DFT results

We ran PBEsol on trigonal AuAg5Sn6 in P-3m1, No. 164 and found that its computed bandgap is 0.0 eV.